At the r2SCAN + Kubo-Greenwood on PBEsol geometries level, a random distribution of Ir on the Rh sublattice of Rh (Fm-3m) (N_defects/N_sites = 25.0/100, static ions, directional average) (remark: spin-orbit coupling, which is left out, would probably raise it) shows a ρ_res of 3.2 μΩ·cm and a specific residual resistivity of the defects ρ0/c of 0.13 μΩ cm per % of sites.